Computed values

* Ti5ON4 (#71), anion: N: r²SCAN hydrolysis energy (forming NH3) -1.43 eV per H₂O
* MgHf4N5 (#87), anion: N: r²SCAN hydrolysis energy (forming NH3) -1.79 eV per H₂O